Computed values

- Nb2CoIr5 [Amm2]: DFT-r2SCAN N(E_F) including spin-orbit coupling 0.39 per eV per atom, SOC-corrected cohesive energy 6.74 eV atom⁻¹